DFT results

At the HSEsol level, MgAl6Si4C9 in C2/c shows a calculated energy gap of 2.0 eV.